First-principles data

Calculations on the (010) surface of Ta5Nb5Mo2 (C2/m) with r²SCAN yield a surface formation energy of 2.5 J/m2.